Computed values

[HISS] InGeS3 (P-31m), 2D form, 1 ML: calculated energy band gap = 3.13 eV